DFT results

[PBE] ZnAl6SiN8 in Pm: static relative permittivity = 9.2
[PBEsol] ordered Ge0.5Si2.5N4 in R-3m, (0001)-plane biaxial strain: -0.75%: static relative permittivity = 13.0
[PBE+D3(BJ)] AgAsNF in R3m, using the NaAsNF cell parameters: static relative permittivity = 26.9
[PBEsol] SnSiO4 in Cmmm, +0.5% biaxial strain in the (001) plane: static relative permittivity = 12.9
[r²SCAN] t-ZrO2: static relative permittivity = 55.5; vs expt.: static permittivity 26 (tetragonal, ceramic, 298 K, at 100 kHz)
[PBEsol] ordered AlP0.25Sb0.25As0.5 in I-4, biaxially strained by +2.4% in the (001) plane, cell otherwise fixed (remark: doubtful): static relative permittivity = 12.5
[PBEsol] rock-salt SrO: static relative permittivity = 19.2; vs expt.: static permittivity 13.1 (rocksalt)
[PBEsol] hexagonal Li3Sb, pressurized to 1.5 GPa: static relative permittivity = 11.9
[PBE+D3(BJ)] CdCl2 in R-3m, +2% biaxial strain in the (0001) plane, other dimensions held: static relative permittivity = 7.3
[PBE+D3(BJ)] BiYO2Te in I4mm, under uniaxial strain of +2.4% in the [100] direction, other dimensions fixed (remark: doubtful): static relative permittivity = 67.2
[PBEsol] BeZnS2 in P3m1: static relative permittivity = 8.1
[PBE] cubic SrF2, pressurized to 2 GPa: static relative permittivity = 7.2; vs expt.: SrF2 (fluorite, Fm-3m) at ambient pressure: static permittivity 6.5 (298 K)
[PBE+D3(BJ)] 2H β-GaSe (remark: doubtful): static relative permittivity = 10.1; vs expt.: static permittivity 10.6 (hexagonal, in the basal plane)
[PBE] KAgSiF6 in F-43m: static relative permittivity = 6.9
[LDA] Na3OCl in Pm-3m, (001)-plane biaxial strain: -1%: static relative permittivity = 14.1
[PBEsol] MgO, (111)-plane biaxial strain: +1.5%: static relative permittivity = 10.8; vs expt.: unstrained MgO (periclase, Fm-3m): static permittivity 9.8
[LDA] HfSnO4 in Cmmm: static relative permittivity = 16.3
[PBE] TiO2 in R32: static relative permittivity = 6.4; vs expt.: TiO2 (phase not stated): static permittivity 85 (at 1 MHz)
[PBE] Al3P2As in P3m1, -0.5% uniaxial strain along [0001]: static relative permittivity = 10.8
[PBE] ordered Mg0.5Zn0.5O in P3m1, (10-10)-plane biaxial strain: +2%: static relative permittivity = 8.2
[PBEsol] AgScO2 in P6_3/mmc: static relative permittivity = 13.2
[PBEsol] ScAl5N6 in C2/m, under uniaxial strain of -2% in the [010] direction: static relative permittivity = 22.8
[r²SCAN] SD-Li2PNO2: static relative permittivity = 6.3
[PBEsol] 3R-CuRhO2 (remark: doubtful): static relative permittivity = 13.4